Simulation summary

Hf2ZrGeSi2N8 (C2, no. 5), ε_[010] = +2%, uniaxial
functional: vdW-DF-cx
remark: doubtful: the differences between the cells may be largely numerical noise or rounding
average electron effective mass: 0.65 m_0

Ca2H3NO6 (P-62m, no. 189)
functional: GGA-PBEsol
remark: doubtful: the cell is unstable against strain in DFT
K0: 69 GPa

KLaHf2O6 (P4/mmm)
functional: GGA-PBEsol
K0: 179 GPa

cesium rubidium iodide Cs2RbI3 (I4/mmm, no. 139), ε_[001] = +1.5%, uniaxial
functional: MACE-MPA-0+D3(BJ) (machine-learned potential)
E_strain: 0.908 meV per atom
σ_uniaxial (tensile > 0): 0.351 GPa

WC-type molybdenum phosphide, ε_[0001] = -2.4%, uniaxial
functional: GGA-PBEsol
electronic DOS in a window of about ±0.2 eV centered on the Fermi energy: 0.406 states/eV per atom
avg. Fermi velocity vF: 6.080 10⁵ m/s
E_strain: 11.02 meV per atom
σ_uniaxial (tensile > 0): -10.26 GPa

2H-molybdenum ditelluride, (0001) in-plane biaxial strain of +2%
functional: LDA
minimum optical phonon frequency ω_min at the Γ point (imaginary modes negative): 25.49 1/cm

PbSrHf2O6 (P4/mmm)
functional: WC
remark: doubtful: it includes the strain energy of another functional's geometry
ΔEf: -3.2 eV per atom

ZnGa6SiN8 (P-42m, no. 111)
functional: HSE06@PBE
calculated bandgap energy: 3.1 eV

CsTlClF2 (Imm2, no. 44)
functional: PET-MAD-S 1.6 (machine-learned potential)
ΔEf: -2.2 eV per atom

TaNbN2 (P-6m2), at 3 GPa
functional: GGA-PBEsol
average volume per atom: 10 Å³/atom

Ti2Ga intermetallic (P6_3/mmc, no. 194), at 7.5 gigapascals
functional: PET-OMat-S (machine-learned potential)
remark: without LO-TO splitting
highest Γ-point phonon frequency: 315 1/cm

CsRbAl2BrCl5 (Imm2, no. 44)
functional: GGA-PBEsol
average volume per atom: 28 Å³/atom

Cs2PbCl3I3 (R3m, no. 160)
functional: GGA-PBEsol
ΔEf: -1.2 eV per atom

scandium aluminum nitride ScAlN2 (P4/mmm, no. 123)
functional: GGA-PBEsol
calculated smallest valence-to-conduction band gap at the same k-point: 0.601 eV

Mo4S7Se (P3m1), -3% biaxial strain in the (0001) plane
functional: PBE+D3(BJ)
strain component in the direction normal to (0001): 1.086 %

Pb2P2S7 (C2, no. 5), ε_[001] = -1%, uniaxial
functional: GGA-PBE
remark: doubtful: it relaxed to a cell whose proportions differ from the given one's by over 8%
harmonic mean of the directional hole effective masses: 1.038 m_0
E_strain: 0.155 meV per atom
σ_uniaxial (tensile > 0): -0.206 GPa

cadmium chromium manganese oxide CdCrMnO4 (C2/c, no. 15)
functional: GGA-PBEsol
harmonic mean of the directional hole effective masses: 2.118 m_0
maximum atom-resolved spin moment: 3.535 μB

GaScInN3 (P3m1)
functional: GW (G0W0@PBE)
calculated smallest valence-to-conduction band gap at the same k-point: 2.283 eV

bcc iron (Im-3m, no. 229)
functional: GGA-PBEsol
K0: 222 GPa
lab value: bulk modulus 170 GPa (293 K)

vanadium niobium carbide VNbC2 (P4/mmm, no. 123)
functional: PET-OMat-S (machine-learned potential)
energy per atom referenced to the R-3m atomic arrangement: 29.80 meV per atom

Al2InGaO6 (R3), at 6 GPa
functional: LAK
average volume per atom: 10 Å³/atom

NaInI2O6 (Pc, no. 7)
functional: GGA-PBEsol
remark: doubtful: the cell's symmetry or starting geometry may have kept it from a lower structure
harmonic mean of the directional hole effective masses: 1.546 m_0

CdTiN2 (R-3m)
functional: PET-OMat-S (machine-learned potential)
VRH shear modulus G: 63.30 GPa
polycrystalline Young's modulus (Hill): 170.3 GPa
C11: 360.8 GPa
C12: 127.9 GPa
C13: 99.00 GPa
C33: 293.5 GPa

BaMn2As4 (Fddd)
functional: GGA-PBE
maximum atom-resolved spin moment: 1.620 μB